Formula; Symmetry; Case; Method; Remark; Result
α-quartz GeO2; P3121; Mg substitutional on Ge, overall spin moment 0 μB when the defect charge is 0, 1 μB when it is -1, metastable arrangement when it is 0; r²SCAN; "it has rearranged away from the named sites; a lower electronic state was found; such values missed their lab check"; energy released on relaxing charge state 0 from the equilibrium geometry of charge state -1 to its own 0.89 eV
monoclinic ZrO2; P21/c; interstitial N, total magnetic moment 1 μB for q = +2 and 0 μB for q = +1; r²SCAN; "from an extrapolated curve; such values missed their lab check"; "energy released on relaxing charge state +2 from the equilibrium geometry of charge state +1 to its own 1.61 eV; Huang–Rhys factor in charge state +2, starting from the geometry of charge state +1 43"
Si2N2O; Cmc21; O on N's site, net spin 1 μB at charge -2 and 0 μB at charge -3; DD-r2SCAN; "one charge is never the lowest (negative U); such values missed their lab check"; "energy released on relaxing charge state -2 from the equilibrium geometry of charge state -3 to its own 1.89 eV; energy released on relaxing charge state -3 from the equilibrium geometry of charge state -2 to its own 1.41 eV"
molybdenite (MoS2); P63/mmc; interstitial H, total magnetic moment 1 μB for q = 0 and 0 μB for q = -1; r²SCAN; such values missed their lab check; "energy released on relaxing charge state 0 from the equilibrium geometry of charge state -1 to its own 0.08 eV; Huang–Rhys factor in charge state 0, starting from the geometry of charge state -1 3.5; effective phonon energy ħΩ in charge state 0, along the 0/-1 configuration coordinate 22 meV; energy released on relaxing charge state -1 from the equilibrium geometry of charge state 0 to its own 0.09 eV; Huang–Rhys factor in charge state -1, starting from the geometry of charge state 0 3.5; effective phonon energy ħΩ in charge state -1, along the 0/-1 configuration coordinate 26 meV"
Si; -; interstitial Cr adjacent to a substitutional Ga dopant, total magnetic moment 4 μB for q = +1 and 5 μB for q = 0; HSE06; such values missed their lab check; "energy released on relaxing charge state +1 from the equilibrium geometry of charge state 0 to its own 0.07 eV; Huang–Rhys factor in charge state +1, starting from the geometry of charge state 0 3.4; effective phonon energy ħΩ in charge state +1, along the +1/0 configuration coordinate 20 meV; energy released on relaxing charge state 0 from the equilibrium geometry of charge state +1 to its own 0.07 eV; Huang–Rhys factor in charge state 0, starting from the geometry of charge state +1 3.6; effective phonon energy ħΩ in charge state 0, along the +1/0 configuration coordinate 21 meV"
C-type Y2O3; -; Co substitutional on Y, Y site type: 6 × O at mean 2.28 Å, spin polarization 3 μB at q = +1 and 4 μB at q = 0, metastable minimum used for q = +1; r²SCAN; "the same atoms are lower as another defect; from an extrapolated curve; such values missed their lab check"; "energy released on relaxing charge state +1 from the equilibrium geometry of charge state 0 to its own 0.90 eV; Huang–Rhys factor in charge state +1, starting from the geometry of charge state 0 20"
In3AlAs4; P-43m; Pd on Al's site, an ordered alloy; r2SCAN+rVV10 with HSE06 band edges; unreliable, as a larger cell changes the relaxation energy greatly; "relaxation energy for hole capture in charge state -1 0.13 eV; average phonon energy ⟨ħω⟩ for hole trapping at a defect of charge -1 16 meV"
InGaZnO4; P2/m; Ga vacancy adjacent to a Sn substitutional on Ga, no cation disorder, net spin moment 1 μB in charge state +1 and 2 μB in charge state 0, charge state +1 being a metastable configuration; DD-r2SCAN; "may be a broken-symmetry spin state; one charge is never the lowest (negative U); the spin is unsure; such values missed their lab check"; "energy released on relaxing charge state +1 from the equilibrium geometry of charge state 0 to its own 1.11 eV; Huang–Rhys factor in charge state +1, starting from the geometry of charge state 0 34; effective phonon energy ħΩ in charge state +1, along the +1/0 configuration coordinate 28 meV; energy released on relaxing charge state 0 from the equilibrium geometry of charge state +1 to its own 1.18 eV; Huang–Rhys factor in charge state 0, starting from the geometry of charge state +1 33; effective phonon energy ħΩ in charge state 0, along the +1/0 configuration coordinate 31 meV"
3C-SiC; -; Co substitutional on Si, total magnetic moment 0 μB for q = +1 and 1 μB for q = 0; DD-r2SCAN; "a lower electronic state was found; such values missed their lab check"; "energy released on relaxing charge state +1 from the equilibrium geometry of charge state 0 to its own 0.43 eV; Huang–Rhys factor in charge state +1, starting from the geometry of charge state 0 6.0; effective phonon energy ħΩ in charge state +1, along the +1/0 configuration coordinate 65 meV; energy released on relaxing charge state 0 from the equilibrium geometry of charge state +1 to its own 0.41 eV; Huang–Rhys factor in charge state 0, starting from the geometry of charge state +1 6.0; effective phonon energy ħΩ in charge state 0, along the +1/0 configuration coordinate 62 meV"
HfZrO4; Pc; Cr substitutional on Hf, total magnetic moment 1 μB for q = +1 and 2 μB for q = 0; DD-r2SCAN; such values missed their lab check; "energy released on relaxing charge state +1 from the equilibrium geometry of charge state 0 to its own 1.12 eV; Huang–Rhys factor in charge state +1, starting from the geometry of charge state 0 31; effective phonon energy ħΩ in charge state +1, along the +1/0 configuration coordinate 30 meV; energy released on relaxing charge state 0 from the equilibrium geometry of charge state +1 to its own 1.34 eV; Huang–Rhys factor in charge state 0, starting from the geometry of charge state +1 39; effective phonon energy ħΩ in charge state 0, along the +1/0 configuration coordinate 29 meV"
monoclinic HfO2; P21/c; Sn substitutional on Hf adjacent to a C substitutional on O, O site surrounded by 3 Hf atoms averaging 2.08 Å away, m_tot(q = +3) = 1 μB, m_tot(q = +2) = 0 μB; HSE06; "it has rearranged away from the named sites; one charge is never the lowest (negative U); such values missed their lab check"; "energy released on relaxing charge state +3 from the equilibrium geometry of charge state +2 to its own 1.19 eV; Huang–Rhys factor in charge state +3, starting from the geometry of charge state +2 30; effective phonon energy ħΩ in charge state +3, along the +3/+2 configuration coordinate 34 meV; energy released on relaxing charge state +2 from the equilibrium geometry of charge state +3 to its own 1.40 eV; Huang–Rhys factor in charge state +2, starting from the geometry of charge state +3 31; effective phonon energy ħΩ in charge state +2, along the +3/+2 configuration coordinate 40 meV"
GaP; -; Mo substitutional on Ga, total magnetic moment 2 μB for q = +1 and 1 μB for q = 0; HISS; such values missed their lab check; "energy released on relaxing charge state +1 from the equilibrium geometry of charge state 0 to its own 0.10 eV; Huang–Rhys factor in charge state +1, starting from the geometry of charge state 0 3.6; effective phonon energy ħΩ in charge state +1, along the +1/0 configuration coordinate 24 meV; energy released on relaxing charge state 0 from the equilibrium geometry of charge state +1 to its own 0.10 eV; Huang–Rhys factor in charge state 0, starting from the geometry of charge state +1 3.5; effective phonon energy ħΩ in charge state 0, along the +1/0 configuration coordinate 25 meV"
monoclinic Ga2O3; -; Ga vacancy adjacent to a Hf substitutional on Ga, Ga sites: CN = 4 to O, d_avg = 1.84 Å, and CN = 4 to O, d_avg = 1.84 Å, M = 1 μB (q = -1), 0 μB (q = -2), metastable at q = -1; HSE06; "it has rearranged away from the named sites; one charge is never the lowest (negative U); such values missed their lab check"; "energy released on relaxing charge state -1 from the equilibrium geometry of charge state -2 to its own 1.08 eV; Huang–Rhys factor in charge state -1, starting from the geometry of charge state -2 28; effective phonon energy ħΩ in charge state -1, along the -1/-2 configuration coordinate 33 meV; energy released on relaxing charge state -2 from the equilibrium geometry of charge state -1 to its own 1.35 eV; Huang–Rhys factor in charge state -2, starting from the geometry of charge state -1 32; effective phonon energy ħΩ in charge state -2, along the -1/-2 configuration coordinate 37 meV"
cubic CaF2; -; Y substitutional on Ca, overall spin moment 1 μB when the defect charge is 0, 0 μB when it is -1, metastable arrangement when it is 0; HSE06; "one charge is never the lowest (negative U); such values missed their lab check"; "energy released on relaxing charge state 0 from the equilibrium geometry of charge state -1 to its own 1.42 eV; Huang–Rhys factor in charge state 0, starting from the geometry of charge state -1 38; effective phonon energy ħΩ in charge state 0, along the 0/-1 configuration coordinate 30 meV; energy released on relaxing charge state -1 from the equilibrium geometry of charge state 0 to its own 1.34 eV; Huang–Rhys factor in charge state -1, starting from the geometry of charge state 0 34; effective phonon energy ħΩ in charge state -1, along the 0/-1 configuration coordinate 32 meV"
alpha-quartz SiO2; -; O vacancy adjacent to a Zr substitutional on Si, overall spin moment 0 μB when the defect charge is +2, 1 μB when it is +1, metastable arrangement when it is +1; HISS; "it has rearranged away from the named sites; one charge is never the lowest (negative U); an unsure charge correction; such values missed their lab check"; "energy released on relaxing charge state +2 from the equilibrium geometry of charge state +1 to its own 1.34 eV; energy released on relaxing charge state +1 from the equilibrium geometry of charge state +2 to its own 1.98 eV"
AlN; -; Mn substitutional on Al, total magnetic moment 3 μB for q = +1 and 4 μB for q = 0; HSE06; such values missed their lab check; "energy released on relaxing charge state +1 from the equilibrium geometry of charge state 0 to its own 0.73 eV; Huang–Rhys factor in charge state +1, starting from the geometry of charge state 0 9.4; effective phonon energy ħΩ in charge state +1, along the +1/0 configuration coordinate 70 meV; energy released on relaxing charge state 0 from the equilibrium geometry of charge state +1 to its own 0.84 eV; Huang–Rhys factor in charge state 0, starting from the geometry of charge state +1 11; effective phonon energy ħΩ in charge state 0, along the +1/0 configuration coordinate 71 meV"